DFT results

Calculations on the (11-20) surface of Pb2SSe (space group R-3m) (4.3 Å film) with PBEsol yield an ionization potential of 4.77 eV.
With PBE, we obtain for the (1 0 0) surface plane of Au₄ZrLu (space group C2/m, monoclinic) (13.3 Å slab) a calculated band gap of 0.00 eV.